Calculated properties

## AlMg2LiO4 (Cmmm)
r2SCAN results
magnetic moment: 0.00 μB/atom

## Be9Te6Se2Br2 (P222)
r2SCAN+rVV10 results
magnetic moment: 0.00 μB/atom

## ZnS2 (P212121)
r2SCAN results
magnetic moment: 0.00 μB/atom

## SnYI (R-3m)
r2SCAN+rVV10 results
magnetic moment: 0.00 μB/atom

## MoCaNa4O6 (Fddd)
r2SCAN results
magnetic moment: 0.00 μB/atom

## Ir3PrB2 (P6/mmm)
r2SCAN results
remark: 4f moments left out
magnetic moment: 0.00 μB/atom

## double perovskite CuCs2SbCl6
r2SCAN+rVV10 results
magnetic moment: 0.00 μB/atom

## SnPb2ClF5 (P4mm)
HSE06+D3 results
magnetic moment: 0.00 μB/atom

## Ga2In2ZnO7 (P63mc)
r2SCAN results
magnetic moment: 0.00 μB/atom

## CuPd2LiH2 (Cmmm)
r2SCAN+rVV10 results
magnetic moment: 0.00 μB/atom

## MoCuSe2F (P-6m2)
r2SCAN results
magnetic moment: 0.00 μB/atom

## Pt2Ti (I4/mmm)
r2SCAN results
magnetic moment: 0.00 μB/atom